With AM05, we obtain for Si7Ge in R3 (remark: doubtful: it includes the strain energy of another functional's geometry) an enthalpy of mixing ΔH_mix with respect to pure R-3 germanium and R-3 silicon of 6.473 meV atom⁻¹.